Calculated properties

When SiMe3(NHSiMe3) adsorbed on Si(100)-(2×1), with one Cl on each dimer atom (coverage 0.85 × 10¹⁴ cm⁻², molecular state) is calculated with rev-vdW-DF2//r2SCAN+rVV10 (remark: not checked against measurements), the binding energy to the surface (negative if bound) is -0.46 eV.

We ran HSE06-D3//r2SCAN+rVV10 on GeCl2 adsorbed on α-cristobalite SiO2(101) with 4.9 single silanols per nm² (coverage 0.61 per nm², intact) (remark: the same calculation in r2SCAN+rVV10 missed its lab check) and found that its binding energy to the surface (negative if bound) is -0.98 eV.